{"formula": "orthorhombic La4CuAu2Ge", "sg": "Pmm2", "xc": "DFT (PBEsol)", "density of states within about 0.4 eV of the Fermi energy [states/eV per atom]": 0.974, "isotropic shear modulus μ (Hill approximation) [GPa]": 15.13, "E_Hill [GPa]": 42.13, "largest normal-mode wavenumber at the simulation cell's Brillouin-zone center [1/cm]": 152.0, "mixing enthalpy with respect to Pmm2 La4Au3Ge and Pmm2 La4Cu3Ge [meV atom⁻¹]": 4.488, "isotropic Poisson ratio (VRH)": 0.392}
{"formula": "orthorhombic TaNiCo2Cu2", "sg": "Imm2", "xc": "PBEsol+SOC", "density of states within about 0.4 eV of the Fermi energy [states/eV per atom]": 0.954, "highest spin magnetic moment among all atomic sites [Bohr magnetons]": 0.813, "maximum absolute m_orb over all atomic sites [Bohr magnetons]": 0.061}
{"formula": "monoclinic Lu2InSn3O6", "sg": "C2/m", "xc": "r²SCAN+SOC", "density of states within about 0.4 eV of the Fermi energy [states/eV per atom]": 0.124}
{"formula": "monoclinic Co2AgAl2", "sg": "Cm", "xc": "r2SCAN meta-GGA", "density of states within about 0.4 eV of the Fermi energy [states/eV per atom]": 0.530, "degree of spin polarisation around E_F [%]": -38.63, "highest spin magnetic moment among all atomic sites [Bohr magnetons]": 1.633}
{"formula": "trigonal Zr2Pt2Se7Te", "sg": "P3m1", "case": "uniaxial [1-100] strain of +0.5%", "xc": "rVV10", "density of states within about 0.4 eV of the Fermi energy [states/eV per atom]": 0.299, "strain energy E_s [meV atom⁻¹]": 0.191, "uniaxial normal stress (compression negative) [GPa]": 0.484}
{"formula": "trigonal Ba2Pt3", "sg": "P-3m1", "xc": "HISS", "density of states within about 0.4 eV of the Fermi energy [states/eV per atom]": 0.522, "isotropic shear modulus μ (Hill approximation) [GPa]": 16.39, "E_Hill [GPa]": 42.33, "elastic constant C11 [GPa]": 140.2, "elastic constant C12 [GPa]": 39.86, "elastic constant C13 [GPa]": 2.89}
{"formula": "tetragonal FeNiPd2P2", "sg": "P-4m2", "xc": "DFT (PBEsol)", "density of states within about 0.4 eV of the Fermi energy [states/eV per atom]": 0.300, "largest normal-mode wavenumber at the simulation cell's Brillouin-zone center [1/cm]": 450.6}
{"formula": "Hf3TaPd2Sb6", "sg": "Fmm2", "xc": "HISS", "density of states within about 0.4 eV of the Fermi energy [states/eV per atom]": 0.352, "mixing enthalpy with respect to P-4m2 Ta2PdSb3 and P-4m2 Hf2PdSb3 [meV atom⁻¹]": 2.326}
{"formula": "WC-type vanadium nitride", "xc": "HSEsol", "density of states within about 0.4 eV of the Fermi energy [states/eV per atom]": 0.072}
{"formula": "orthorhombic indium antimonide", "sg": "Cmcm", "case": "(010) in-plane biaxial strain of +2.4%", "xc": "AM05", "density of states within about 0.4 eV of the Fermi energy [states/eV per atom]": 0.441}
{"formula": "orthorhombic Zr4CN", "sg": "Cmmm", "xc": "LAK", "density of states within about 0.4 eV of the Fermi energy [states/eV per atom]": 0.521}
{"formula": "monoclinic Fe2GaB2", "sg": "P2/m", "xc": "DFT-LDA", "density of states within about 0.4 eV of the Fermi energy [states/eV per atom]": 0.459, "degree of spin polarisation around E_F [%]": -14.39, "highest spin magnetic moment among all atomic sites [Bohr magnetons]": 1.426}
{"formula": "β-yttrium trialuminide", "sg": "R-3m", "xc": "vdW-DF-cx", "density of states within about 0.4 eV of the Fermi energy [states/eV per atom]": 0.344, "relative total energy (P63/mmc phase taken as zero) [meV atom⁻¹]": -3.75}
{"formula": "Zr2VMo3N6", "sg": "P312", "xc": "DFT (PBEsol)", "density of states within about 0.4 eV of the Fermi energy [states/eV per atom]": 0.349, "isotropic shear modulus μ (Hill approximation) [GPa]": 202.6, "E_Hill [GPa]": 502.2, "elastic constant C11 [GPa]": 507.6, "elastic constant C12 [GPa]": 201.8, "elastic constant C13 [GPa]": 187.3}
{"formula": "trigonal MnFe2Hf3Sb6", "sg": "P-31m", "xc": "LAK", "density of states within about 0.4 eV of the Fermi energy [states/eV per atom]": 0.421}
{"formula": "tetragonal Fe3Ni2", "sg": "I4/mmm", "xc": "SOGGA", "density of states within about 0.4 eV of the Fermi energy [states/eV per atom]": 0.907, "degree of spin polarisation around E_F [%]": -7.14, "highest spin magnetic moment among all atomic sites [Bohr magnetons]": 2.516, "experiment": "Fe0.6Ni0.4 (alloy, Fm-3m): ordered moment = 2.44 μB (polycrystal, for Fe, 298 K, disordered, neutron scattering)"}